Computed values

Q: What does r²SCAN+rVV10 give for the removal of one surface atom as NH3(g) on AlN(10-10), with one F on each top Al and one H on each top N, after adsorbing 8.6 HF per nm² (surface unit cell of 0.93 nm²) (remark: not checked against measurements; a rebuilt layer, which a real surface needn't reach; an upper bound)?
A: The energy of removal at the most favourable site found, using surface ligands where any are needed is 1.73 eV.

Task: estimate the rev-vdW-DF2//r²SCAN+rVV10 result for the removal of one surface atom as CuO(g) on initially unpassivated copper (111) surface with oxygen adsorbed to an areal density of 4.6 atoms/nm² (surface unit cell of 0.66 nm²) (remark: not checked against measurements; an upper bound).
Answer: energy of removal at the most favourable site found, using surface ligands where any are needed 5.16 eV

Task: estimate the HSE06//r²SCAN+rVV10 result for the removal of one surface atom as ZnCl2(g) on HCl/wz-ZnO(10-10) adsorption system (8.9 molecules nm⁻², initially bare surface) (surface unit cell of 1.34 nm²) (remark: not checked against measurements; a rebuilt layer, which a real surface needn't reach; an upper bound).
Answer: energy of removal at the most favourable site found, using surface ligands where any are needed 1.46 eV

Task: estimate the rev-vdW-DF2//r²SCAN+rVV10 result for the removal of one surface atom as TiF(g) on initially unpassivated TiN(100) with fluorine adsorbed to an areal density of 1.4 atoms/nm² (surface unit cell of 0.71 nm²) (remark: not checked against measurements; an upper bound).
Answer: energy of removal at the most favourable site found, using surface ligands where any are needed 8.04 eV

Task: estimate the r²SCAN+rVV10 result for the removal of one surface atom as SiCl(g) on initially bare Si(100), with buckled dimers (p(2×2)), after adsorbing 1.7 HCl per nm² (1.18 nm² cell) (remark: not checked against measurements; an upper bound).
Answer: energy of removal at the most favourable site found, using surface ligands where any are needed 6.01 eV

Q: What does RPBE//r²SCAN+rVV10 give for the removal of one surface atom as ZnF2(g) on fluorine-modified amorphous InGaZnO4 (bare starting surface, 1.7 substitutions/nm², each replacing one O with 2 F) (surface unit cell of 1.16 nm²) (remark: not checked against measurements; an upper bound; one patch of a glass that a learned potential made)?
A: The energy of removal at the most favourable site found, using surface ligands where any are needed is 2.42 eV.

Q: What does HSE06//r²SCAN+rVV10 give for the removal of one surface atom as ZrF4(g) on hydroxylated monoclinic ZrO2(-111) with 4.5×10¹⁴ bridging OH/cm², after adsorbing 4.5×10¹⁴ HF/cm² (surface unit cell of 1.33 nm²) (remark: not checked against measurements; a rebuilt layer, which a real surface needn't reach; an upper bound)?
A: The energy of removal at the most favourable site found, using surface ligands where any are needed is 5.60 eV.

Task: estimate the HSE06//r²SCAN+rVV10 result for the removal of one surface atom as SiF4(g) on rearranged form of amorphous SiO2 with F, after replacing 2.1 O per nm² by 2 F each (1.45 nm² cell) (remark: not checked against measurements; an upper bound; one patch of a glass that a learned potential made).
Answer: energy of removal at the most favourable site found, using surface ligands where any are needed 3.53 eV

Task: estimate the RPBE//r²SCAN+rVV10 result for the removal of one surface atom as Ir(g) on initially unpassivated iridium (100) surface with hydrogen adsorbed to an areal density of 10.2 atoms/nm² (surface unit cell of 1.18 nm²) (remark: not checked against measurements; an upper bound).
Answer: energy of removal at the most favourable site found, using surface ligands where any are needed 6.98 eV

Q: What does RPBE//r²SCAN+rVV10 give for the removal of one surface atom as GeCl(g) on HCl-adsorbed Ge(100) (θ = 3.1 HCl/nm², clean starting surface: p(2×2), buckled dimers) (surface unit cell of 1.28 nm²) (remark: not checked against measurements; an upper bound)?
A: The energy of removal at the most favourable site found, using surface ligands where any are needed is 3.68 eV.

Task: estimate the rev-vdW-DF2//r²SCAN+rVV10 result for the removal of one surface atom as GaCl3(g) on initially bare GaN(10-10), after adsorbing 3.0 HCl per nm² (0.99 nm² cell) (remark: not checked against measurements; an upper bound).
Answer: energy of removal at the most favourable site found, using surface ligands where any are needed 6.18 eV

Task: estimate the rev-vdW-DF2//r²SCAN+rVV10 result for the removal of one surface atom as AlI3(g) on initially unpassivated aluminum (111) surface with iodine adsorbed to an areal density of 4.8 atoms/nm² (surface unit cell of 0.83 nm²) (remark: not checked against measurements; an upper bound).
Answer: energy of removal at the most favourable site found, using surface ligands where any are needed 1.88 eV

Task: estimate the RPBE//r²SCAN+rVV10 result for the removal of one surface atom as Ru(g) on initially unpassivated RuAl(110) with fluorine adsorbed to an areal density of 23.9 atoms/nm² (surface unit cell of 1.00 nm²) (remark: not checked against measurements; a rebuilt layer, which a real surface needn't reach; an upper bound; r2SCAN+rVV10's magnetism here may be an artefact).
Answer: energy of removal at the most favourable site found, using surface ligands where any are needed 5.57 eV

Task: estimate the rev-vdW-DF2//r²SCAN+rVV10 result for the removal of one surface atom as HfF4(g) on reorganized amorphous HfO2 surface with F after removal of 2.5 O/nm² and addition of 2 F in place of each (surface unit cell of 1.20 nm²) (remark: not checked against measurements; a rebuilt layer, which a real surface needn't reach; an upper bound; one patch of a glass that a learned potential made; the slab may be too thin).
Answer: energy of removal at the most favourable site found, using surface ligands where any are needed 3.11 eV

Q: What does HSE06//r²SCAN+rVV10 give for the removal of one surface atom as SiCl4(g) on initially clean β-Si3N4(10-10) with 3.0 N/nm² replaced by Cl (3 Cl per N) (surface unit cell of 1.32 nm²) (remark: not checked against measurements; a rebuilt layer, which a real surface needn't reach; an upper bound; this coverage is unstable against its neighbours, or a lower structure was missed)?
A: The energy of removal at the most favourable site found, using surface ligands where any are needed is 4.71 eV.

Task: estimate the r²SCAN+rVV10 result for the removal of one surface atom as SiO(g) on 4H-SiC(0001), with one H on each top Si atom, after adsorbing 24.4 O per nm² (surface unit cell of 0.98 nm²) (remark: not checked against measurements; a rebuilt layer, which a real surface needn't reach; an upper bound; on the hexagonally stacked one of this polytype's two terraces).
Answer: energy of removal at the most favourable site found, using surface ligands where any are needed 9.04 eV

Task: estimate the rev-vdW-DF2//r²SCAN+rVV10 result for the removal of one surface atom as SnF4(g) on F-terminated rutile SnO2(110) (terminal fluorine 4.7 nm⁻², bridging fluorine 4.7 nm⁻²) with HF then adsorbed at a coverage of 3.1 nm⁻² (surface unit cell of 1.29 nm²) (remark: not checked against measurements; a rebuilt layer, which a real surface needn't reach; an upper bound; sensitive to the slab's thickness).
Answer: energy of removal at the most favourable site found, using surface ligands where any are needed 1.20 eV

Task: estimate the rev-vdW-DF2//r²SCAN+rVV10 result for the removal of one surface atom as WF5(g) on initially unpassivated tungsten (110) surface with fluorine adsorbed to an areal density of 21.2 atoms/nm² (surface unit cell of 0.85 nm²) (remark: not checked against measurements; a rebuilt layer, which a real surface needn't reach; an upper bound).
Answer: energy of removal at the most favourable site found, using surface ligands where any are needed 1.74 eV

Task: estimate the rev-vdW-DF2//r²SCAN+rVV10 result for the removal of one surface atom as H2O(g) on initially clean α-Al2O3(0001) surface after adsorption of 10.2 HBr molecules per nm² (surface unit cell of 1.37 nm²) (remark: not checked against measurements; a rebuilt layer, which a real surface needn't reach; an upper bound).
Answer: energy of removal at the most favourable site found, using surface ligands where any are needed 0.81 eV

Task: estimate the RPBE//r²SCAN+rVV10 result for the removal of one surface atom as GeF4(g) on initially bare Si0.5Ge0.5(100), with buckled dimers (p(2×2)), after adsorbing 4.9 F per nm² (surface unit cell of 1.23 nm²) (remark: not checked against measurements; a rebuilt layer, which a real surface needn't reach; an upper bound; one random arrangement of the alloy).
Answer: energy of removal at the most favourable site found, using surface ligands where any are needed 6.84 eV

Q: What does RPBE//r²SCAN+rVV10 give for the removal of one surface atom as AsCl3(g) on initially unpassivated GaAs(110) with chlorine adsorbed to an areal density of 3.0 atoms/nm² (surface unit cell of 1.35 nm²) (remark: not checked against measurements; a rebuilt layer, which a real surface needn't reach; an upper bound)?
A: The energy of removal at the most favourable site found, using surface ligands where any are needed is 3.31 eV.

Q: What does r²SCAN+rVV10 give for the removal of one surface atom as GaF3(g) on rearranged fluorinated β-Ga2O3(010) surface (terminal and bridging F) at an adsorbed HF coverage of 5.8 nm⁻² (surface unit cell of 1.37 nm²) (remark: not checked against measurements; a rebuilt layer, which a real surface needn't reach; an upper bound)?
A: The energy of removal at the most favourable site found, using surface ligands where any are needed is 3.13 eV.

Q: What does rev-vdW-DF2//r²SCAN+rVV10 give for the removal of one surface atom as H2O(g) on HF/In2O3(111) (bixbyite phase, coverage 1.7 nm⁻², clean starting surface) (surface unit cell of 1.78 nm²) (remark: not checked against measurements; an upper bound)?
A: The energy of removal at the most favourable site found, using surface ligands where any are needed is 2.37 eV.

Task: estimate the rev-vdW-DF2//r²SCAN+rVV10 result for the removal of one surface atom as Mo(g) on initially unpassivated molybdenum (110) surface with nitrogen adsorbed to an areal density of 7.2 atoms/nm² (surface unit cell of 0.84 nm²) (remark: not checked against measurements; an upper bound).
Answer: energy of removal at the most favourable site found, using surface ligands where any are needed 6.98 eV